crystal  symmetry  case  experiment  theory  remark  result
Pd8Cu  #139  -  -  r²SCAN  -  lattice constant a 8.232 Å; lattice parameter c 3.873 Å; calculated density 11.58 g cm⁻³; average nearest-neighbor distance 2.702 Å
CuNb2O6  #12  -  CuNb2O6 (phase not stated): density 5.6 g/cm³  HSE  not the ground state  lattice constant a 9.775 Å; cell length b 3.782 Å; lattice parameter c 6.424 Å; calculated density 5.253 g cm⁻³; average nearest-neighbor distance 1.847 Å; β (conventional cell) 113.2 deg
W3Pd2  #139  +3% biaxial strain in the (110) plane  -  r²SCAN  -  lattice constant a 2.671 Å; lattice parameter c 21.66 Å; calculated density 16.48 g cm⁻³; average nearest-neighbor distance 2.671 Å; minimum distance from Pd to its nearest neighbors 2.671 Å; distance from palladium to the furthest atom in its first coordination sphere 2.921 Å
IrCoNi4Al6  #107  -  -  r²SCAN  -  lattice constant a 4.032 Å; lattice parameter c 17.72 Å; calculated density 7.466 g cm⁻³; average nearest-neighbor distance 2.468 Å